Computed values

RPBE gives the Mn–vacancy pair in gold (in the lowest-energy configuration along its migration path) a solute local moment of 4.2 Bohr magnetons and a defect-induced magnetic moment change ΔM of 4.7 Bohr magnetons.
PBEsol predicts that a Sb substitutional in hcp cobalt metal in P63/mmc has a solute local moment of -0.1 Bohr magnetons and a defect-induced magnetic moment change ΔM of -4.1 Bohr magnetons.
PBEsol predicts that Sn on Ni's site in Ni in Fm-3m has a solute local moment of 0.0 Bohr magnetons and a defect-induced magnetic moment change ΔM of -3.0 Bohr magnetons.